Computed values

| crystal | symmetry | theory | volume per atom [Å^3/atom] |
|---|---|---|---|
| ScSmSe₃ | Pnma | HSE06 | 24.8 |